{"compound": "K2ThI2Br4", "space_group": "C2/m", "method": "r2SCAN+D3(BJ)", "remark": "doubtful: the cell and its end members may not have kept one structure", "formation energy referenced to the P-31m phases of K2ThI6 and K2ThBr6 [meV atom⁻¹]": 0.405}